Relaxed structures from a DFT study of Cu on Al's site at the Al core of the 30° Shockley partial in AlAs (F-43m)

They can include metastable forms and reference structures, such as a clean host or a free molecule. Learned potentials proposed many of the starting structures, and made any amorphous part.

The defect in the dipole's cell (Al287As288Cu), relaxed in r2SCAN:
576
Lattice="21.4726 -19.6914 0.9582 20.3661 19.6914 -0.876 0 0 16.0645" pbc="T T T"
As 12.512 9.417 -0.369
Al 14.845 10.241 -0.259
Al 28.769 10.235 -0.308
As 17.219 6.142 -0.198
As 24.187 6.13 -0.161
Al 26.499 6.948 -0.213
Al 19.545 6.951 -0.163
As 19.514 9.41 -0.185
As 26.464 9.405 -0.227
Al 21.835 10.222 -0.178
As 14.865 12.709 -0.248
As 21.833 12.681 -0.151
Al 17.2 13.521 -0.17
Al 24.148 13.496 -0.179
As 21.947 2.854 -0.074
Al 17.291 3.687 -0.127
Al 24.258 3.672 -0.093
As 17.257 15.984 -0.099
As 24.169 15.956 -0.108
Al 19.593 16.811 -0.065
Al 15.244 0.417 0.047
As 12.997 -0.459 0.13
As 19.764 -0.417 0.061
Al 22.075 0.398 0.052
Al 19.903 -2.872 0.174
Al 26.899 -2.871 0.245
Al 13.017 -2.923 0.282
As 29.335 -6.962 0.395
As 31.675 -3.614 0.392
Al 10.744 -6.308 0.464
Al 31.662 -6.091 0.488
As 10.779 -3.896 0.469
As 8.401 -7.014 0.593
Al 6.101 -2.903 0.707
Al 34.022 -2.811 0.798
As 6.148 -0.43 0.846
Al 3.908 0.443 0.947
As 41.224 -0.413 1.024
As 34.168 -0.36 1.141
Al 38.906 0.416 1.057
As 4.236 2.885 1.199
Al 6.595 3.686 1.27
As 6.652 6.146 1.374
Al 34.521 3.746 1.45
As 34.578 6.197 1.5
As 32.215 3.022 1.629
Al 8.999 6.934 1.558
Al 11.344 10.263 1.617
As 11.442 2.819 1.668
As 13.707 6.139 1.715
Al 29.955 7.004 1.667
As 29.938 9.452 1.682
As 9.598 -0.615 1.756
Al 13.766 3.68 1.791
As 27.664 6.14 1.788
Al 23.03 6.944 1.848
Al 16.039 6.959 1.793
As 16.019 9.421 1.762
As 22.994 9.403 1.827
Al 18.347 10.234 1.816
Al 25.309 10.216 1.79
As 18.358 12.697 1.84
As 25.298 12.673 1.814
As 18.463 2.861 1.905
As 25.423 2.855 1.922
Al 20.783 3.674 1.924
Al 27.728 3.677 1.852
As 20.711 6.132 1.854
Al 20.682 13.513 1.862
As 20.731 15.975 1.937
Al 23.052 16.805 1.922
As 30.054 -0.438 1.979
Al 21.058 -15.99 2.149
As 16.313 -0.414 2.111
As 23.254 -0.425 2.07
Al 11.788 0.404 2.057
Al 18.62 0.409 2.071
Al 25.558 0.398 2.052
As 18.737 -16.817 2.175
As 21.135 -13.529 2.237
As 21.078 -3.693 2.191
Al 16.441 -2.871 2.215
Al 23.396 -2.879 2.201
Al 16.519 -12.692 2.295
Al 23.459 -12.711 2.25
As 23.486 -10.25 2.283
As 16.527 -10.235 2.326
Al 18.841 -9.422 2.283
Al 25.814 -9.436 2.329
As 18.82 -6.965 2.27
As 25.807 -6.976 2.305
Al 14.181 -6.165 2.35
Al 21.137 -6.15 2.256
As 14.141 -3.705 2.309
As 28.092 -3.698 2.292
Al 30.414 -2.838 2.33
Al 32.191 0.666 2.287
Al 28.135 -6.154 2.378
Al 9.564 -3.016 2.395
As 30.494 -10.281 2.475
Al 11.893 -9.452 2.462
As 11.88 -7.003 2.495
As 32.835 -6.951 2.523
Al 7.241 -6.21 2.614
Al 35.176 -6.152 2.714
As 7.254 -3.758 2.666
Al 7.499 0.415 2.732
As 35.228 -3.69 2.784
Al 37.582 -2.881 2.881
As 2.821 -0.42 2.954
Al 0.522 0.421 2.996
As 37.8 -0.426 3.07
Al 35.5 0.384 3.133
As 7.819 2.824 3.263
As 35.655 2.861 3.416
Al 33.431 6.995 3.532
Al 10.189 3.592 3.608
As 10.181 6.075 3.595
As 12.511 9.416 3.648
Al 31.146 3.816 3.688
As 31.105 6.251 3.672
Al 12.511 6.941 3.7
Al 28.783 10.235 3.709
As 14.946 2.857 3.839
As 17.212 6.135 3.816
Al 26.51 6.952 3.801
As 19.513 9.411 3.827
As 26.473 9.411 3.789
Al 14.846 10.237 3.76
Al 21.835 10.227 3.835
As 14.864 12.703 3.776
Al 24.16 13.51 3.834
As 21.959 2.856 3.943
As 28.892 2.855 3.856
Al 17.279 3.676 3.892
Al 24.27 3.672 3.925
As 24.198 6.132 3.856
Al 19.539 6.95 3.851
As 21.842 12.69 3.86
Al 17.198 13.514 3.852
As 17.252 15.976 3.933
As 24.213 15.976 3.902
Al 29.003 0.379 4.034
Al 19.584 16.805 3.958
As 22.212 -16.811 4.15
As 19.809 -0.417 4.077
As 26.7 -0.426 4.095
Al 15.088 0.409 4.084
Al 22.113 0.402 4.074
Al 17.59 -15.992 4.204
Al 24.545 -15.984 4.168
As 17.611 -3.695 4.22
As 24.577 -3.699 4.23
Al 19.919 -2.873 4.192
As 12.75 -0.428 4.193
As 17.664 -13.527 4.287
As 24.623 -13.524 4.261
Al 19.979 -12.705 4.253
Al 26.957 -12.709 4.33
As 19.999 -10.244 4.288
Al 15.374 -9.428 4.348
Al 22.319 -9.427 4.287
As 15.354 -6.974 4.342
As 22.305 -6.968 4.272
Al 17.663 -6.151 4.28
Al 24.63 -6.156 4.3
Al 12.958 -2.883 4.302
Al 26.901 -2.874 4.27
As 13.069 -10.253 4.438
As 26.993 -10.245 4.35
As 29.344 -6.951 4.409
As 31.703 -3.592 4.401
Al 29.329 -9.427 4.458
Al 10.688 -6.151 4.488
Al 31.673 -6.081 4.498
As 10.645 -3.658 4.5
As 8.395 -7 4.611
Al 6.17 -2.899 4.715
Al 34.083 -2.853 4.805
As 6.428 -0.432 4.808
Al 4.085 0.414 4.925
Al 32.291 0.663 4.888
As 41.208 -0.422 5.068
Al 38.914 0.418 5.12
As 34.44 -0.442 5.194
As 4.262 2.871 5.201
Al 6.611 3.676 5.267
As 6.661 6.14 5.377
Al 34.572 3.76 5.458
As 34.595 6.207 5.521
Al 9.003 6.935 5.567
Al 11.345 10.268 5.631
As 11.397 2.789 5.708
As 32.292 2.989 5.671
As 13.695 6.119 5.734
Al 29.964 6.992 5.71
As 29.941 9.442 5.707
Al 13.741 3.655 5.816
As 27.668 6.139 5.806
Al 16.031 6.945 5.809
As 16.017 9.406 5.776
As 22.99 9.404 5.84
Al 18.347 10.225 5.832
Al 25.305 10.213 5.803
As 25.29 12.67 5.832
As 18.466 2.863 5.916
As 25.433 2.854 5.942
Al 20.785 3.677 5.935
Al 27.737 3.678 5.855
As 20.709 6.134 5.866
Al 23.028 6.946 5.858
As 18.364 12.686 5.855
Al 20.687 13.509 5.875
As 20.742 15.97 5.946
Al 23.061 16.808 5.925
As 30.313 -0.357 6.036
As 16.33 -0.42 6.063
As 23.273 -0.42 6.108
Al 18.629 0.409 6.054
Al 25.585 0.399 6.103
As 18.741 -16.812 6.198
Al 21.06 -15.982 6.168
As 21.085 -3.689 6.215
Al 16.441 -2.876 6.214
Al 23.404 -2.875 6.223
As 21.137 -13.522 6.254
Al 16.534 -12.684 6.313
Al 23.46 -12.698 6.267
As 16.534 -10.229 6.349
As 23.492 -10.238 6.298
Al 18.847 -9.417 6.302
Al 25.821 -9.423 6.348
As 18.824 -6.96 6.292
As 25.822 -6.96 6.321
Al 14.185 -6.172 6.349
Al 21.141 -6.146 6.276
As 14.142 -3.714 6.287
As 28.131 -3.669 6.305
Al 30.46 -2.795 6.345
Al 11.658 0.39 6.274
Al 11.894 -9.459 6.446
As 11.882 -7.011 6.441
Al 28.153 -6.133 6.393
As 30.496 -10.279 6.488
As 32.834 -6.944 6.541
Al 7.232 -6.218 6.638
Al 9.534 -3.012 6.631
Al 35.179 -6.161 6.743
As 7.228 -3.77 6.717
As 35.231 -3.698 6.828
Al 37.58 -2.876 6.912
As 2.872 -0.416 6.904
Al 0.576 0.423 6.973
Al 7.363 0.439 6.953
As 37.782 -0.416 7.135
Al 35.493 0.46 7.219
As 9.538 -0.605 7.253
As 7.778 2.859 7.299
As 35.673 2.908 7.454
Al 10.164 3.609 7.637
As 10.172 6.086 7.613
Al 33.433 7.003 7.551
Al 31.162 3.711 7.718
As 31.132 6.174 7.696
Al 12.507 6.942 7.715
As 12.511 9.416 7.661
Al 28.767 10.236 7.718
As 17.217 6.143 7.833
Al 26.499 6.945 7.815
As 19.511 9.411 7.845
As 26.463 9.403 7.801
Al 14.85 10.224 7.775
As 14.876 12.686 7.791
As 14.968 2.859 7.851
As 28.882 2.883 7.884
Al 17.288 3.688 7.903
Al 24.262 3.673 7.936
As 24.187 6.131 7.869
Al 19.542 6.953 7.867
Al 21.833 10.224 7.852
As 21.831 12.683 7.88
Al 17.208 13.506 7.866
Al 24.145 13.499 7.851
As 17.276 15.967 7.942
As 24.166 15.958 7.923
Al 29.147 0.447 8.047
As 21.95 2.855 7.956
Al 19.608 16.804 7.973
As 19.771 -0.414 8.094
As 26.822 -0.406 8.113
Al 15.24 0.417 8.077
Al 22.085 0.4 8.088
As 22.229 -16.809 8.158
Al 17.617 -15.979 8.233
Al 24.559 -15.983 8.173
As 17.593 -3.687 8.237
As 24.601 -3.683 8.245
Al 19.906 -2.869 8.207
As 12.994 -0.46 8.161
As 17.676 -13.518 8.308
As 24.629 -13.523 8.268
Al 19.989 -12.698 8.273
Al 26.965 -12.717 8.339
As 20.008 -10.238 8.305
Al 22.328 -9.42 8.305
As 22.318 -6.96 8.288
Al 17.653 -6.146 8.297
Al 24.643 -6.143 8.316
Al 13.015 -2.924 8.313
Al 26.93 -2.863 8.285
As 26.996 -10.249 8.364
Al 15.365 -9.423 8.365
As 15.339 -6.965 8.361
As 29.343 -6.951 8.427
As 31.69 -3.591 8.432
As 13.05 -10.232 8.456
Al 29.33 -9.428 8.474
Al 10.742 -6.308 8.494
Al 31.67 -6.082 8.52
As 10.777 -3.896 8.5
As 8.399 -7.013 8.622
Al 6.099 -2.901 8.738
Al 34.058 -2.848 8.834
As 6.147 -0.428 8.878
Al 3.907 0.444 8.979
As 41.297 -0.425 9.07
Al 39.006 0.417 9.115
As 34.291 -0.393 9.184
As 4.233 2.887 9.23
Al 6.594 3.686 9.301
As 6.652 6.146 9.405
Al 34.584 3.764 9.512
As 34.594 6.21 9.541
Al 8.998 6.933 9.59
Al 11.344 10.261 9.647
As 11.44 2.819 9.699
As 13.706 6.138 9.746
Al 29.953 7.012 9.692
As 29.937 9.458 9.706
As 9.595 -0.614 9.786
As 32.289 2.995 9.768
Al 13.764 3.68 9.822
As 27.662 6.146 9.817
Al 16.039 6.955 9.828
As 16.02 9.415 9.8
Al 25.306 10.218 9.817
As 25.296 12.675 9.843
As 18.46 2.863 9.934
As 25.422 2.856 9.949
Al 27.721 3.686 9.897
As 20.707 6.134 9.883
Al 23.025 6.947 9.876
As 22.991 9.405 9.857
Al 18.349 10.229 9.852
As 18.361 12.69 9.88
Al 20.685 13.508 9.899
Al 20.779 3.677 9.95
As 20.736 15.97 9.978
Al 23.056 16.803 9.96
As 16.309 -0.413 10.14
As 23.282 -0.418 10.097
Al 11.786 0.404 10.088
Al 18.614 0.41 10.098
Al 25.598 0.402 10.088
As 18.769 -16.813 10.218
Al 21.081 -15.982 10.185
As 21.087 -3.687 10.222
Al 16.44 -2.87 10.246
Al 23.407 -2.873 10.232
As 30.241 -0.383 10.175
As 21.147 -13.522 10.271
Al 16.536 -12.683 10.332
Al 23.469 -12.703 10.283
As 23.495 -10.241 10.315
Al 18.848 -9.416 10.315
As 18.826 -6.959 10.301
As 25.82 -6.962 10.338
Al 21.143 -6.144 10.287
As 14.14 -3.704 10.34
As 28.123 -3.672 10.331
As 16.534 -10.228 10.36
Al 25.822 -9.425 10.362
Al 14.181 -6.164 10.381
Al 28.15 -6.138 10.413
Al 9.562 -3.015 10.426
Al 30.46 -2.837 10.409
Al 32.436 0.645 10.419
As 30.493 -10.282 10.507
Al 11.892 -9.448 10.492
As 11.879 -7 10.525
As 32.834 -6.954 10.557
Al 7.238 -6.207 10.642
Al 35.181 -6.176 10.746
As 7.252 -3.755 10.696
As 35.241 -3.721 10.819
Al 7.497 0.415 10.765
Al 37.593 -2.901 10.916
As 2.84 -0.423 10.998
As 37.877 -0.45 11.101
Al 0.547 0.42 11.051
Al 35.616 0.396 11.146
As 7.818 2.824 11.295
As 35.7 2.867 11.47
Al 10.188 3.591 11.64
As 10.181 6.074 11.627
Al 33.431 7.007 11.569
As 31.098 6.28 11.695
Al 12.511 6.939 11.732
As 12.511 9.414 11.679
Al 28.778 10.245 11.732
Al 31.113 3.854 11.757
Al 26.502 6.96 11.829
As 26.47 9.417 11.816
Al 14.844 10.234 11.797
As 14.863 12.7 11.816
As 14.945 2.857 11.871
As 28.868 2.876 11.898
Al 17.279 3.676 11.924
Al 24.258 3.677 11.949
As 17.212 6.134 11.851
As 24.192 6.135 11.883
Al 19.539 6.949 11.885
As 19.514 9.409 11.863
Al 21.836 10.225 11.869
As 21.844 12.688 11.896
Al 17.197 13.509 11.889
Al 24.162 13.508 11.868
As 24.216 15.973 11.938
As 21.95 2.858 11.968
As 17.252 15.969 11.975
Al 19.584 16.801 11.997
As 19.802 -0.418 12.098
As 26.732 -0.414 12.129
Al 15.087 0.41 12.115
Al 22.104 0.403 12.087
As 22.221 -16.811 12.191
Al 17.623 -15.981 12.247
Al 24.551 -15.984 12.205
As 17.61 -3.693 12.25
Al 19.918 -2.873 12.22
As 12.748 -0.427 12.225
Al 29.043 0.412 12.177
As 17.677 -13.519 12.324
As 24.624 -13.525 12.295
Al 19.989 -12.699 12.288
As 20.004 -10.238 12.321
Al 22.324 -9.423 12.32
As 22.309 -6.963 12.304
Al 24.634 -6.15 12.333
Al 17.664 -6.149 12.311
As 24.584 -3.692 12.261
Al 12.957 -2.882 12.334
Al 26.909 -2.865 12.31
Al 26.957 -12.711 12.362
As 26.991 -10.248 12.383
Al 15.375 -9.423 12.38
As 15.355 -6.97 12.373
As 29.335 -6.961 12.444
As 13.068 -10.243 12.468
Al 29.326 -9.433 12.491
Al 10.688 -6.147 12.518
Al 31.664 -6.102 12.538
As 10.644 -3.656 12.531
As 31.684 -3.627 12.463
As 8.393 -6.992 12.638
Al 6.173 -2.9 12.75
Al 34.045 -2.851 12.793
As 6.434 -0.434 12.846
As 34.233 -0.402 12.977
Al 4.092 0.412 12.969
As 41.207 -0.425 13.113
Al 38.911 0.415 13.173
Cu 32.205 0.687 13.167
As 4.265 2.869 13.239
Al 6.613 3.675 13.301
As 6.661 6.138 13.41
Al 34.513 3.763 13.477
As 34.591 6.212 13.55
Al 9.003 6.933 13.6
As 11.398 2.789 13.741
As 32.247 2.973 13.66
Al 29.948 7.021 13.731
As 29.934 9.465 13.731
Al 11.345 10.262 13.665
Al 13.743 3.655 13.849
As 13.695 6.12 13.768
As 27.655 6.156 13.833
Al 16.031 6.946 13.844
As 16.017 9.408 13.813
Al 25.306 10.213 13.836
As 18.466 2.862 13.949
Al 27.703 3.697 13.89
As 20.711 6.132 13.9
Al 23.029 6.944 13.892
As 22.992 9.402 13.874
Al 18.347 10.225 13.867
As 18.363 12.686 13.892
As 25.293 12.669 13.866
Al 20.687 13.507 13.91
As 25.406 2.857 13.965
Al 20.784 3.675 13.966
As 20.742 15.969 13.983
Al 23.061 16.806 13.96
As 16.33 -0.42 14.093
As 23.236 -0.425 14.12
As 30.313 -0.373 14.129
Al 18.629 0.408 14.082
Al 25.536 0.398 14.104
As 18.75 -16.817 14.243
Al 21.065 -15.985 14.209
As 21.078 -3.693 14.244
Al 16.441 -2.876 14.245
Al 23.395 -2.879 14.25
As 21.137 -13.525 14.289
Al 16.529 -12.681 14.345
Al 23.458 -12.702 14.302
As 23.487 -10.243 14.332
Al 18.845 -9.417 14.334
As 18.821 -6.961 14.323
Al 21.138 -6.149 14.307
As 14.142 -3.712 14.318
As 28.109 -3.691 14.343
Al 11.66 0.39 14.308
As 16.532 -10.226 14.381
Al 25.815 -9.431 14.381
As 25.81 -6.972 14.355
Al 14.185 -6.169 14.381
Al 28.139 -6.148 14.429
Al 30.422 -2.789 14.394
As 30.495 -10.282 14.521
Al 11.892 -9.452 14.478
As 11.882 -7.005 14.473
As 32.831 -6.953 14.576
Al 7.235 -6.219 14.672
Al 9.537 -3.012 14.664
Al 35.164 -6.134 14.766
As 7.231 -3.772 14.751
As 35.197 -3.66 14.844
Al 37.549 -2.865 14.933
As 2.865 -0.417 14.943
Al 0.565 0.418 15.017
Al 7.368 0.439 14.989
As 37.64 -0.396 15.12
Al 35.294 0.464 15.156
As 9.541 -0.606 15.288
As 7.78 2.859 15.333
As 35.625 2.898 15.463
As 10.173 6.087 15.646
Al 33.418 7.004 15.576
Al 10.166 3.609 15.671
Al 31.113 3.752 15.667
As 31.106 6.21 15.709
Al 12.508 6.943 15.749
As 14.97 2.859 15.885
As 28.846 2.874 15.89
Al 29 0.413 15.994
As 26.702 -0.422 16.116
As 22.228 -16.814 16.199
Al 24.559 -15.986 16.21
Al 17.578 -15.992 16.256
As 17.66 -13.528 16.338
As 24.627 -13.527 16.302
Al 19.976 -12.708 16.305
As 19.999 -10.246 16.337
Al 22.319 -9.429 16.338
As 22.306 -6.971 16.321
Al 24.629 -6.156 16.348
Al 17.651 -6.148 16.329
As 17.591 -3.689 16.268
As 24.576 -3.699 16.276
Al 26.962 -12.721 16.373
As 26.992 -10.256 16.397
Al 15.361 -9.423 16.397
As 15.337 -6.965 16.393
As 13.047 -10.23 16.486
Al 29.326 -9.435 16.506
